Simulation summary

bare, unpassivated (-111) surface of the monoclinic polymorph of ZrO2, surface Zr atom (bonded to 6 O, and to F of the adsorbate; 1.1 Å below the adsorbate-free surface's top heavy atom; one of 2 alike) beside intact adsorbed hexafluorobutadiene, surface coverage 0.75 nm⁻²
functional: r2SCAN+rVV10
remark: at best metastable, as a reacted form is lower
smallest bond length d(Zr–O): 2.05 angstrom
longest Zr–O bond length: 2.26 angstrom
Zr–F bond length to the adsorbate: 2.51 angstrom